First-principles data

According to r²SCAN, a C atom occupying a Se lattice site (C_Se) in 2Ha-tantalum diselenide (1 in 16) (remark: doubtful: the cells may differ in a second way, such as a distortion that only some of them made, so their differences needn't come from the stated change) has a density of states within about 0.4 eV of the Fermi level of 0.455 states/eV per atom.
According to r2SCAN+D3(BJ), a Ta atom occupying a W lattice site (Ta_W) (next to 3 S and 3 Se) in W2S3Se (space group P3m1, #156) (25% Ta) (remark: doubtful: the moment doesn't fit the electron count, so bands are partly filled on this k-mesh) has a net spin moment of the cell of 0.720 μB and a largest spin moment on one atom of 0.404 μB.
According to PBEsol, Sc3Hf2ZrN6 (space group C2/m, #12) has a lowest optical phonon at the zone centre (negative if imaginary) of 142.3 cm⁻¹.
According to PBE0, a neutral native Tl interstitial (Tl_i) in MgTlF3 (space group Pm-3m, #221) (40-atom cell) (remark: doubtful) has a net spin moment of the cell of 0.000 μB and a largest spin moment on one atom of 0.000 μB.
According to HSE06, the (110) facet of Fe4CoPt2Ni (space group P4mm, #99) (5.7 Å film) has a work function of 4.74 eV.
According to r²SCAN, neutral Fe on the Cr site (Fe_Cr) (site 2 of 2) in MgFeCr4O8 (space group Imm2, #44) (28-atom cell, from the pure elements) (remark: doubtful: it includes the strain energy of another functional's geometry) has a defect formation energy of 2.05 eV.
At the r²SCAN level, SrPd2Bi2 (space group P-1) shows a density of states within about 0.4 eV of the Fermi level of 0.448 states/eV per atom.
At the optB88-vdW level, a Sc atom occupying a Ti lattice site (Sc_Ti) in Zr2TiSi2 (space group P4/mbm, #127) (1 in 6) (remark: doubtful: it includes the strain energy of another functional's geometry) shows a substitution energy of 0.03 eV.
According to HSEsol, neutral N on the P site (N_P) in Ga2Al2N3P (space group R3m, #160) (32-atom cell) has a density of states within about 0.4 eV of the Fermi level of 0.027 states/eV per atom.
At the HISS level, the (010) surface of SiGe (space group P21/m) (7.8 Å film, hydrogen-capped) shows a calculated smallest direct gap of 2.088 eV.
At the r²SCAN level, a Br atom occupying a F lattice site (Br_F) (site 2 of 5) in BaAgF5 (space group P-1, #2) (1 in 20) (remark: doubtful) shows a lattice constant a of 4.452 Å and a lattice constant b of 7.169 Å.
At the PET-OMat-S (machine-learned potential) level, Ti6C3N2 (space group C2/m, #12) shows a shear modulus (Hill average) of 149.0 GPa, a Young's modulus (Hill average) of 361.3 GPa, a Poisson's ratio (Hill average) of 0.212, a longitudinal speed of sound in a polycrystal of 9.152 km/s, a transverse speed of sound in a polycrystal of 5.531 km/s and an elastic Debye temperature of 821.4 K.
At the WC level, a neutral Mo vacancy (site 3 of 3) in TiMo7 (space group R-3m) (32-atom cell, Ti-rich) (remark: doubtful: it includes the strain energy of another functional's geometry) shows a defect formation energy of 3.92 eV.
At the r²SCAN level, AgZnIn (space group P3m1, #156) (remark: doubtful) shows a density of states within about 0.4 eV of the Fermi level of 0.315 states/eV per atom.
At the r²SCAN level, neutral H at an interstitial site (H_i) in cubic CsVF3 (30-atom cell) shows a largest shift of a host atom of 0.483 Å.
According to HSE06, BaSiSe3 (space group C2/m, #12) has a calculated smallest direct gap of 3.305 eV.
According to LDA, the (11-20) facet of Ba2NH (barium nitride hydride) (space group P-3m1, #164) (5.8 Å film) has an electron affinity of 1.62 eV.
At the HSE06 level, neutral Rb on the Cs site (Rb_Cs) in CsRbMg2Bi2 (space group P4mm, #99) (48-atom cell) shows a calculated widest gap near the Fermi level of 0.912 eV and a calculated gap between filled and empty levels of 0.912 eV.
According to LDA, the (001) surface of MgZn2 (space group C2/c) (4.8 Å film) has a density of states within about 0.2 eV of the Fermi level of 0.443 states/eV per atom.
According to HSEsol, the (10-10) facet of Fe2Co2PtNi (space group P-3m1, #164) (3.5 Å film) has a calculated band gap of 0.00 eV.
According to mBEEF, the (100) facet of Sc6AlN7 (space group C2/m, #12) (9.8 Å film) has an electron affinity of 2.60 eV.
At the PBEsol level, the (110) facet of CaPtAs (space group Pmc2_1, #26) (3.9 Å film) shows an ionization energy of 2.80 eV.
At the HSE06 level, Co3Cu4Ni (space group Pm) (remark: doubtful: it includes the strain energy of another functional's geometry) shows an energy of formation of 0.05 eV/atom.
At the HSE06 level, a neutral native La interstitial (La_i) in CaLaNi4Ge2 (space group P-6m2, #187) (32-atom cell, from the pure elements) (remark: doubtful: it includes the strain energy of another functional's geometry) shows a defect formation energy of 2.06 eV.
At the HISS level, Y3Pt2Si3 (space group Cmcm, #63) shows a density of states within about 0.4 eV of the Fermi level of 0.218 states/eV per atom.
According to PET-MAD-S 1.6 (machine-learned potential), a Ta atom occupying a Nb lattice site (Ta_Nb) in Nb2Ga3Al3 (space group P-4m2, #115) (1 in 8) has a substitution energy of 0.48 eV.
According to r²SCAN, a Zr atom occupying an Al lattice site (Zr_Al) in CsCl-type cobalt aluminide (1 in 16) has a density of states within about 0.4 eV of the Fermi level of 0.514 states/eV per atom.
At the PBEsol level, neutral Fe on the Al site (Fe_Al) (14-fold site) in NdFe4Al8 (space group I4/mmm, #139) (26-atom cell) shows a mean outward shift of the defect site's first shell of neighbours of -0.035 Å and a largest shift of a host atom of 0.070 Å.
According to PET-OMAD-S (machine-learned potential), a Pb atom occupying a Sn lattice site (Pb_Sn) (next to 8 In and 4 Sn) in In4Sn5 (space group I4/mmm, #139) (1 in 15) has a substitution energy of 0.02 eV.
According to rMS-RPBEl, neutral Pt on the Sc site (Pt_Sc) in ScPt3Al2 (space group P6_3/mmc, #194) (48-atom cell) has a density of states within about 0.4 eV of the Fermi level of 0.303 states/eV per atom.
According to HSE06, the (100) facet of Ag8In2Sn (space group C2/m, #12) (14.3 Å film) has a work function of 4.13 eV.
At the PBEsol+DMFT level, a neutral Fe vacancy in Mg2FeRh4Ge (space group P4/mmm) (32-atom cell) shows a largest lasting moment of a d shell in the paramagnet of 3.019 μB and a largest instantaneous moment of a d shell of 3.145 μB.